Simulation summary

Compound, Space group, Case, Functional, Result
CuW, "P63/mmc, #194", -, r2SCAN meta-GGA, "DOS near EF (about ±0.2 eV) 1.013 states/eV per atom; average electron speed at the Fermi level 3.046 10⁵ m/s; unscreened plasma energy averaged over polarisation directions 4.611 eV; bare in-plane plasma frequency ωp,ab 4.507 eV; Drude ħω_p (c-axis component) 4.811 eV; direction-averaged ρλ 8.297 10⁻¹⁶ Ω m²"
Hf2N, "R-3m, #166", -, r2SCAN meta-GGA, calculated E_gap 0.00 eV
InGaAlP3, P3m1, +1.5% biaxial strain in the (0001) plane, DFT (PBEsol), average volume per atom 22.4 Å3/atom
In4SiGe3O14, "R-3m, #166", -, DFT (PBEsol), bulk modulus B 220 GPa
GaInZnTe2Se2, "C2, #5", -, DFT (PBEsol), bulk modulus B 35 GPa
zeta′-SnAu5, -, uniaxial strain ε = +1.5% along [0001], DFT-LDA, lowest zone-center optical phonon frequency (negative if imaginary) 44.15 cm-1
Ru3Si2, P-3m1, -, DFT (PBEsol), average volume per atom 13.7 Å3/atom
Mo2H, "I41/amd, #141", -, r2SCAN meta-GGA, average volume per atom 11.2 Å3/atom